First-principles data

Q: What does DFT-LDA give for Rb2MgZnH6 (Fm-3m, no. 225)?
A: The RbMgH3–RbZnH3 mixing energy (Pm-3m endmembers as reference) is 9.800 meV atom⁻¹.